pristine Mo(110) compared to a-HfO₂ with a surface OH density of 6.7 per nm², initial uptake of Mo(C6H6)2 with no inhibitor, precursor partial pressure 10 Pa by transition-state theory on r2SCAN+rVV10 (no better than guessing on published processes) (remark: this method missed its lab check on sticking probabilities; first steps on ideal surfaces, not a film's selectivity; one patch of a glass that a learned potential made; the limits are for a further step that takes 1 s or no time; this approach missed its lab check on selectivity; uptake on HfO2 is rough; uptake on Mo(110) may be too high) -> lower limit of log10 of the uptake-rate ratio Mo(110)/HfO₂ at 150 °C 0.0, upper bound of log_10(r_Mo(110)/r_HfO₂), r = uptake rate, at 150 °C 10.9